{"formula": "wurtzite aluminum nitride", "case": "Ru dopant on an Al site, charge -1, spin 1, about C3v symmetry, nucleus: Al with 4 N at 1.86 to 1.93 Å, 3.21 Å from the atom with the most spin, mean of 3 alike", "xc": "PBEsol on HSE06 geometries", "remark": "the ground state is unsure; the isotropic part lacks core polarization", "isotropic ²⁷Al hyperfine coupling a [MHz]": 5.72, "axial ²⁷Al hyperfine coupling b (A∥ = a + 2b) [MHz]": 0.50}